With r2SCAN, we obtain for monoclinic BaGe3Te4 (Pm, #6) a smallest first-neighbour distance of barium of 3.403 Å and a longest Ba–neighbour distance in the first coordination sphere of 3.667 Å.
With r2SCAN, we obtain for monoclinic BaCaN4 (C2, #5) a smallest first-neighbour distance of barium of 2.600 Å and a longest Ba–neighbour distance in the first coordination sphere of 3.001 Å.